{"compound": "Ru2Al3", "space_group": "I4/mmm", "system": "As substituting for Al (next to 6 Al and 8 Ru), 16.7% As", "method": "r²SCAN+SOC", "remark": "doubtful: the average over energy may be far from the value at the Fermi level itself, and can even change the other way", "N(E) within ~0.4 eV of E_F [states/eV per atom]": 0.299}
{"compound": "SnGeTe2", "space_group": "No. 5", "system": "Bi_Sn (site 2 of 3), 1/9 substitution", "method": "WC", "remark": "doubtful: it includes the strain energy of another functional's geometry", "ΔE_sub [eV]": 0.57}